HSE06 run on GdIr2Si2 (I4/mmm), +2% biaxial strain in the (001) plane finished: density of states within about 0.4 eV of the Fermi level = 0.247 states/eV per atom, largest spin moment on one atom = 7.138 μB, energy relative to the unstrained cell = 16.73 meV/atom, mean in-plane stress, positive in tension = 7.843 GPa
PBEsol run on Ni2AgZn (P4/mmm), at p = 6 GPa finished: lowest optical phonon at the zone centre (negative if imaginary) = 144.3 cm⁻¹